First-principles data

[PBEsol] Cd2Zn2Se3S [Fmm2, No. 42]: formation energy = -0.62 eV per atom
[MACE-MPA-0 (machine-learned potential)] Sc3CuS3TeSe [P-6, No. 174]: formation energy = -1.11 eV per atom
[PET-OMAD-S+D3(BJ) (machine-learned potential)] Cd5HgS3Te2Se [Pm, No. 6]: formation energy = -0.42 eV per atom
[PBE] CoNiGeSi [P21/m, No. 11] (remark: doubtful: it includes the strain energy of another functional's geometry): formation energy = -0.32 eV per atom
[LDA] MgSnO2 [P21/m, No. 11] (remark: doubtful: it includes the strain energy of another functional's geometry): formation energy = -2.14 eV per atom
[PBEsol] Mg2Zn2Te3Se [R3m, No. 160]: formation energy = -0.63 eV per atom
[PBEsol] RuIr [R-3m, No. 166]: formation energy = -0.01 eV per atom
[r²SCAN] Pt2GeSi [Pmn21, No. 31]: formation energy = -0.58 eV per atom